ytterbium rhodium silicide (YbRh₂Si₂) [I4/mmm] was studied in DFT-PBEsol, where its electrical resistivity of a square nanowire 8 nm wide at 300 K equals 16.3 μΩ·cm. potassium copper selenide (KCu₁₀Se₂) [P4/mmm] was studied in DFT-PBEsol, where its electrical resistivity of a square nanowire 8 nm wide at 300 K equals 28.7 μΩ·cm. Within DFT-PBEsol, CaBN [C2/m] is found to have an electrical resistivity of a square nanowire 8 nm wide at 300 K of 20.6 μΩ·cm. L10 PdZn [P4/mmm] was studied in DFT-PBEsol, where its electrical resistivity of a square nanowire 8 nm wide at 300 K equals 12.0 μΩ·cm. Within DFT-PBEsol, NaSr2N [P-3m1] is found to have an electrical resistivity of a square nanowire 8 nm wide at 300 K of 24.7 μΩ·cm. barium iridium phosphide (BaIr₂P₂) [I4/mmm] was studied in DFT-PBEsol, where its electrical resistivity of a square nanowire 8 nm wide at 300 K equals 48.5 μΩ·cm. Within DFT-PBEsol, KHgBi intermetallic [F-43m] is found to have an electrical resistivity of a square nanowire 8 nm wide at 300 K of 156.0 μΩ·cm. ZrIn3 [I4/mmm] was studied in DFT-PBEsol, where its electrical resistivity of a square nanowire 8 nm wide at 300 K equals 33.8 μΩ·cm. Within DFT-PBEsol, Sc₂ON [P4/mmm] is found to have an electrical resistivity of a square nanowire 8 nm wide at 300 K of 20.2 μΩ·cm. Within DFT-PBEsol, Nb₃Os intermetallic [Fm-3m] is found to have an electrical resistivity of a square nanowire 8 nm wide at 300 K of 20.1 μΩ·cm. platinum aluminum phosphide (Pt₅AlP) [P4/mmm] was studied in DFT-PBEsol, where its electrical resistivity of a square nanowire 8 nm wide at 300 K equals 46.8 μΩ·cm. radium palladium germanide (RaPd₂Ge) [Pmmn] was studied in DFT-PBEsol, where its electrical resistivity of a square nanowire 8 nm wide at 300 K equals 26.2 μΩ·cm. Within DFT-PBEsol, Pt₂GaAl₂ intermetallic [P-3m1] is found to have an electrical resistivity of a square nanowire 8 nm wide at 300 K of 20.4 μΩ·cm. Within DFT-PBEsol, cesium titanium bismuth nitride (CsTi₂Bi₂N) [P4/mmm] is found to have an electrical resistivity of a square nanowire 8 nm wide at 300 K of 140.0 μΩ·cm. CsSrAuHg₃ intermetallic [P3m1] was studied in DFT-PBEsol, where its electrical resistivity of a square nanowire 8 nm wide at 300 K equals 57.5 μΩ·cm. Within DFT-PBEsol, uranium hafnium carbide (UHf₃C₄) [I4/mmm] is found to have an electrical resistivity of a square nanowire 8 nm wide at 300 K of 22.9 μΩ·cm. Within DFT-PBEsol, SrNi2Ge [R-3m] is found to have an electrical resistivity of a square nanowire 8 nm wide at 300 K of 13.6 μΩ·cm. half-Heusler ZrNiBi was studied in DFT-PBEsol, where its electrical resistivity of a square nanowire 8 nm wide at 300 K equals 59.7 μΩ·cm. Li2PdGa [F-43m] was studied in DFT-PBEsol, where its electrical resistivity of a square nanowire 8 nm wide at 300 K equals 19.7 μΩ·cm. Within DFT-PBEsol, potassium cadmium tin phosphide (K₂Cd₂SnP) [P4/nmm] is found to have an electrical resistivity of a square nanowire 8 nm wide at 300 K of 43.5 μΩ·cm. Within DFT-PBEsol, MgPdAg intermetallic [P4mm] is found to have an electrical resistivity of a square nanowire 8 nm wide at 300 K of 15.9 μΩ·cm. Within DFT-PBEsol, scandium palladium hydride (ScPd₅H₄) [Cmmm] is found to have an electrical resistivity of a square nanowire 8 nm wide at 300 K of 40.6 μΩ·cm. Within DFT-PBEsol, rubidium rhodium arsenide (RbRhAs) [P4/nmm] is found to have an electrical resistivity of a square nanowire 8 nm wide at 300 K of 44.0 μΩ·cm. Within DFT-PBEsol, YbGaAl [P-3m1] is found to have an electrical resistivity of a square nanowire 8 nm wide at 300 K of 32.6 μΩ·cm.